Simulation summary

With r2SCAN, we obtain for orthorhombic Cs2NiO4 in No. 62 (element: O, face: (0 1 0)) an energy of a vacancy of O in a face of -0.46 eV.

With r2SCAN+U, we obtain for triclinic NaFeAs2O7 in No. 2 an energy of a vacancy of O in a face of 1.40 eV.

With r2SCAN+U, we obtain for orthorhombic CoVO4 in No. 63 (element: O) an energy of a vacancy of O in a face of 0.32 eV.

Calculations on monoclinic W2O3(PO4)2 in No. 14 (element: O) with r2SCAN+U yield an energy of a vacancy of O in a face of 3.02 eV.

Calculations on triclinic W9PoO30 in No. 2 (element: O) with r2SCAN+U yield an energy of a vacancy of O in a face of -0.19 eV.

Calculations on YFe2O5 in Pbam (element: O) with r2SCAN+U yield an energy of a vacancy of O in a face of 0.80 eV.

Calculations on PrCrO3 in Pnma with r2SCAN+U yield an energy of a vacancy of O in a face of 5.08 eV.

With r2SCAN+U, we obtain for monoclinic PbMo3O6(PO4)2 in No. 11 an energy of a vacancy of O in a face of 3.32 eV.

With r2SCAN, we obtain for HfTa9O25 in P-1 (element: O, face: (0 1 0)) an energy of a vacancy of O in a face of -0.88 eV.

With r2SCAN+U, we obtain for tetragonal Ni2MoO6 in No. 136 (element: O) an energy of a vacancy of O in a face of -0.31 eV.

With r2SCAN+U, we obtain for 2H-BaCoO3 in No. 194 (element: O) an energy of a vacancy of O in a face of 1.60 eV.

With r2SCAN+U, we obtain for triclinic Co2Mn3O9 in No. 2 (element: O) an energy of a vacancy of O in a face of 0.83 eV.

With r2SCAN+U, we obtain for rhombohedral La4MgFe2O12 in No. 148 (element: O) an energy of a vacancy of O in a face of 1.19 eV.

Calculations on cubic TiV4O12 in No. 198 (element: O) with r2SCAN+U yield an energy of a vacancy of O in a face of 0.15 eV.

Calculations on orthorhombic SrTe2O7 in No. 19 (element: O) with r2SCAN yield an energy of a vacancy of O in a face of -0.21 eV.

With r2SCAN+U, we obtain for γ′-V2O5 (element: O) an energy of a vacancy of O in a face of 1.45 eV.